Computed values

C10H10Cl4N2Zn (P21/c) was studied in HSE06+D3(BJ) (remark: doubtful: the cell isn't fully relaxed), where its conduction-band effective mass equals 4.01 m_e. Within rVV10, C₁₀H₁₅N₃O₈ (P1) (remark: doubtful) is found to have a conduction-band effective mass of 4.37 m_e. C₂₀H₂₀S₂ (P-1) was studied in r²SCAN (remark: doubtful), where its conduction-band effective mass equals 2.33 m_e. C₆H₄BCl₃N₂Se (C2/m) (pressure: 4.5 GPa) was studied in DFT-LDA (remark: doubtful), where its conduction-band effective mass equals 2.56 m_e. the beryllium magnesium sulfide BeMg₃S₄ (I-42m) (with the lattice vectors of BeCd₃S₄) was studied in r²SCAN, where its conduction-band effective mass equals 0.27 m_e. Within GGA-PBEsol, 2H-LiTaS₂ (-1.5% uniaxial deformation along [1-100], cell otherwise fixed) (remark: doubtful) is found to have a conduction-band effective mass of 0.45 m_e. AuAgC₄N₄ (P2/c) was studied in GGA-PBEsol, where its conduction-band effective mass equals 1.01 m_e. Within r²SCAN, MgZn₃STe₃ (R3m) is found to have a conduction-band effective mass of 0.20 m_e. Within WC, CsCrSe2 (R-3m) (remark: doubtful) is found to have a conduction-band effective mass of 0.50 m_e. RuFeP4 (P2/m) (+1% biaxial strain in the (001) plane) was studied in HSE, where its conduction-band effective mass equals 0.73 m_e. the calcium scandium telluride CaSc₂Te₄ (I422) was studied in r²SCAN, where its conduction-band effective mass equals 1.02 m_e. Within r2SCAN+D4, C7H6N4Se3 (P-1) is found to have a conduction-band effective mass of 1.79 m_e. Within GGA-PBEsol, the magnesium mercury zinc sulfide Mg₂HgZn₂S₅ (I-4m2) is found to have a conduction-band effective mass of 0.19 m_e. Within rVV10, C₁₂H₁₆CdN₂Se₈ (C2/m) is found to have a conduction-band effective mass of 1.23 m_e. Within rev-vdW-DF2, the bismuth indium sulfide Bi₃InS₆ (R3m) is found to have a conduction-band effective mass of 0.21 m_e. Within rev-vdW-DF2, the magnesium tin oxide MgSn₂O₃ (C2/m) ((001) in-plane biaxial strain of -2%) (remark: doubtful) is found to have a conduction-band effective mass of 0.62 m_e.